First-principles data

Q: What does r2SCAN+rVV10 give for the etch step *Hf + *OH + HF(g) + NH3(g) → *Hf-F + H2O(g) + NH3(g) (HF turning OH into H2O, with NH3 as the proton's relay) on monoclinic HfO2(-111), hydroxylated (2.3 nm⁻² terminal OH, 2.3 nm⁻² bridging OH, 2.3 nm⁻² H2O) (cell area 1.31 nm²) (remark: not checked against measurements; a better way to the gas may need less; the product is barely a minimum)?
A: The ΔE_des for both gaseous products is 1.86 eV.

Task: estimate the rev-vdW-DF2//r2SCAN+rVV10 result for the etch step (*O)Si(OH)3 + H2O(g) + H2O(g) → *OH + H2O(g) + Si(OH)4(g) (H2O breaking the last Si-O back bond, with a second H2O as the proton's relay; once the site has reacted with 1 H2O) on α-quartz SiO2(0001) surface with 9.7 geminal OH groups per nm² (in-plane cell area of 1.44 nm²) (remark: not checked against measurements; a better way to the gas may need less).
Answer: product desorption energy (total for both gas molecules) 2.13 eV

Q: What does rev-vdW-DF2//r2SCAN+rVV10 give for the etch step *In + *OH + HF(g) + NH3(g) → *In-F + H2O(g) + NH3(g) (HF turning OH into H2O, with NH3 as the proton's relay, with its F going to In) on a-InGaZnO4 surface, OH coverage 6.9 nm⁻² (cell area 1.16 nm²) (remark: not checked against measurements; a better way to the gas may need less; one patch of a glass that a learned potential made; other bonds change too; the surface is metastable, as it has a lower form)?
A: The ΔE_des for both gaseous products is 1.40 eV.

Q: What does RPBE//r2SCAN+rVV10 give for the etch step *Al + *OH + HF(g) + NH3(g) → *Al-F + H2O(g) + NH3(g) (HF turning OH into H2O, with NH3 as the proton's relay) on hydroxylated α-Al2O3(0001), with 15.3 bridging OH per nm² (1.37 nm² cell) (remark: not checked against measurements; a better way to the gas may need less; a surface atom is also pulled from its site)?
A: The ΔE_des for both gaseous products is 0.26 eV.